First-principles data

DFT-LDA run on TiVI6 (space group P-31m) finished: net moment = 0.3 μB per atom
r2SCAN meta-GGA run on C2 Ga1 In1 Mn6 (space group No. 225), spin-polarized, FM finished: net moment = 2.0 μB per atom
DFT (PBE) run on In11 La5 Ni6 (space group No. 65) finished: net moment = 0.0 μB per atom
r2SCAN meta-GGA run on Mn4 Ni3 Pd1 (space group No. 229), under 12 GPa pressure finished: net moment = 0.0 μB per atom
DFT (PBEsol) run on Ce1 Dy1 Fe2 Si2 (space group No. 99), +0.5% equibiaxial strain in (001) finished: net moment = 0.8 μB per atom
DFT (PBE) run on Fe2 Li1 O4 Sc1 (space group No. 123), under 6 GPa pressure finished: net moment = 0.7 μB per atom
SCAN run on B2 Co1 Fe1 (space group No. 119) finished: net moment = 0.5 μB per atom
DFT-LDA run on Mn2OS (space group R-3m), spins alternating (10-11) planes finished: net moment = 0.0 μB per atom